{"formula": "ordered Cs₀.₅Rb₀.₅PbI₃", "sg": "P4/mmm, no. 123", "xc": "PBE", "electron effective mass m* [m_e]": 0.16}
{"formula": "CuAu-ordered InCuS₂", "sg": "P-4m2, no. 115", "xc": "r2SCAN", "lowest zone-center optical phonon frequency (negative if imaginary) [cm-1]": 66.39}
{"formula": "ordered Hf₀.₅Zr₀.₅Ge₀.₅Si₀.₅O₄", "sg": "I-4, no. 82", "xc": "HSE06@PBE", "calculated minimum vertical band gap [eV]": 6.279}
{"formula": "potassium iodide KI", "sg": "Pm-3m, no. 221", "experiment": "KI (NaCl structure, Fm-3m): electron mass = 0.398 m_e (band mass, not polaron mass)", "xc": "rSCAN", "electron effective mass m* [m_e]": 0.30}
{"formula": "MoSSe", "sg": "P6₃mc, no. 186", "xc": "PBE+D3(BJ)", "volume [Å³ per atom]": 18.4}
{"formula": "ordered CdTe₀.₂₅S₀.₇₅", "sg": "P-43m, no. 215", "case": "+1.6% uniaxial strain along [111]", "xc": "PBE", "harmonic average of the effective mass of holes over crystal directions [m_e]": 0.236}
{"formula": "potassium lutetium tin oxide KLuSn₂O₆", "sg": "Amm2, no. 38", "xc": "PBE", "electron effective mass m* [m_e]": 0.20}
{"formula": "ordered Mg₀.₅Cd₀.₅S₀.₅Se₀.₅", "sg": "P3m1, no. 156", "case": "-1.6% biaxial strain in the (10-10) plane", "xc": "PBE", "static dielectric constant κ": 8.6}